Simulation summary

Calculations on Mg/O co-substituted zinc-blende Al0.75Sc0.25N with cation-site Mg and anion-site O fractions of 2.08% and 2.08% respectively (stress-free, Al35Sc12MgN47O SQS supercell, one configuration) with DFT (LDA) (remark: not checked against measurements) yield an a lattice parameter of 4.462 Å.
Calculations on the formation of cyclo[CH2CH2CH2CH2CHCH]* and H* from cyclo[CH2CH2CH2CH2CH2CH]* on the Si termination of tetragonal MoSi2(112) with RPBE//rev-vdW-DF2 (remark: not checked against measurements) yield a reaction energy E_rxn, non-interacting separate adsorbates of 0.36 eV.
With r²SCAN+rVV10, we obtain for wurtzite GaN with La on 33.3% of the cation sites ((0001) film at +1% biaxial strain, one quasi-random Ga32La16N48 cell, single domain) a clamped-ion term e33^(0) of -0.97 C/m2, an internal-strain term of e33 of 2.21 C/m2 and a clamped-ion elastic stiffness constant c33 of 302 GPa.
Calculations on a substitutional nitrogen impurity (N_O) in amorphous InGaZnO4 (O site originally coordinated by Ga (1.89 Å), two Zn (2.07 and 2.15 Å) and In (2.13 Å)) with HSE06 (relaxed in HSE06) (remark: a learned potential made the glass; not checked against measurements, and a related check on crystals missed; one site in one model) yield a (0/1+) donor level below the conduction band of 0.66 eV, a (1-/0) acceptor level below the conduction band of 0.64 eV, a (1-/1+) transition level above the valence band of 1.87 eV, a (0/1+) donor level above the valence band of 1.86 eV and a (1-/0) acceptor level above the valence band of 1.88 eV.